First-principles data

[r2SCAN] cubic niobium(III) nitride (space group Fm-3m), under uniaxial tension along [100], all other stress components relaxed (remark: in r2SCAN the structure is unstable, or nearly so, even before it's strained): separation of the niobium–nitrogen neighbours most extended by the load at 0% applied tensile strain = 2.206 Å, separation of the niobium–nitrogen neighbours most extended by the load at 1% applied tensile strain = 2.228 Å, separation of the niobium–nitrogen neighbours most extended by the load at 2.5% applied tensile strain = 2.261 Å, separation of the niobium–nitrogen neighbours most extended by the load at 5% applied tensile strain = 2.316 Å, separation of the niobium–nitrogen neighbours most extended by the load at 7.5% applied tensile strain = 2.371 Å, separation of the niobium–nitrogen neighbours most extended by the load at 10% applied tensile strain = 2.426 Å